Calculated properties

Si0.09375Ge0.90625/Si0.15625Ge0.84375 on Si(001) by HSE06 + spin-orbit coupling → band offset CBM(Si0.15625Ge0.84375) − CBM(Si0.09375Ge0.90625) -0.0282 eV, band offset VBM(Si0.09375Ge0.90625) − VBM(Si0.15625Ge0.84375) 0.0674 eV, computed energy gap of Si0.09375Ge0.90625 0.513 eV, computed energy gap of Si0.15625Ge0.84375 0.552 eV
P4/mbm YB4(100) on F-43m SiGe(110) by r2SCAN+rVV10 (remark: this method failed a lab check: work of separation) → work of separation per unit area 2.18 J m⁻²
WSi2N4/BiBrTe heterobilayer by r2SCAN+rVV10 with HSE06 band edges (remark: this method failed a lab check: barrier for holes) → band offset VBM(BiBrTe) − VBM(WSi2N4) -0.193 eV
SrMg(110)/WC(10-10) by r2SCAN+rVV10 → work of separation per unit area 2.60 J m⁻², shortest interfacial contact distance 2.35 Å, CPD -2.62 eV
Si(100) on Sc2Si2O7(110), fit 2 by r2SCAN+rVV10 with HSE06 band edges → band offset VBM(Si) − VBM(Sc2Si2O7) 4.42 eV, band offset CBM(Si) − CBM(Sc2Si2O7) -0.853 eV
Fm-3m Pt(111) on P-3m1 Pr2O2S(01-11), fit 2 by r2SCAN+rVV10 (remark: this method failed a lab check: work of separation) → work of separation per unit area 1.55 J m⁻²
Co(0001) bonded to HfO2(001) (baddeleyite type) by r2SCAN+rVV10 (remark: this method failed a lab check: a work of adhesion's change between two substrates) → interface separation energy 1.57 J m⁻², adhesion work (no more than twice the surface energy of the metal) 1.57 J m⁻², Young contact angle θY 113 °
NbIr3(100)/ZrSe2(0001) by r2SCAN+rVV10 (remark: this method failed a lab check: work of separation) → work of separation per unit area 1.67 J m⁻²
CdTe(110)/CdAs2O6(10-12), fit 2 by r2SCAN+rVV10 → work of separation per unit area 0.503 J m⁻², shortest interfacial contact distance 2.25 Å, interfacial dipole -0.372 eV
Al(100)/Ba3TiS5(001) by r2SCAN+rVV10 (remark: this method failed a lab check: work of separation) → work of separation per unit area 0.841 J m⁻²
Pt(111) bonded to orthorhombic perovskite-structured YAlO3(100) by r2SCAN+rVV10 with HSE06 band edges → n-type Schottky barrier 3.99 eV
R3m GeTe(11-20) on I41/amd HfSiO4(100) by r2SCAN+rVV10 → work of separation per unit area 0.697 J m⁻², shortest interfacial contact distance 2.05 Å, interfacial dipole 0.135 eV
Ag deposited on InAlAs2(110) by r2SCAN with HSE06 band edges (remark: this method failed a lab check: a barrier's change between two contacts on one III–V crystal; this method failed a lab check: a barrier's change between two nitrides or other such compounds on Si or Ge) → n-type Schottky barrier 0.685 eV, p-type Schottky barrier 0.675 eV
film of Mo2B(101) on Bi2O2Te(112) by r2SCAN+rVV10 with HSE06 band edges (remark: this method failed a lab check: a barrier's change between two metals on one substrate) → p-type Schottky barrier 0.510 eV
SrSn(001)/PbS(110) by r2SCAN+rVV10 → shortest interfacial contact distance 2.81 Å, interfacial dipole -0.904 eV
CH/BiITe heterobilayer by r2SCAN+rVV10 with HSE06 band edges → band offset CBM(CH) − CBM(BiITe) 3.53 eV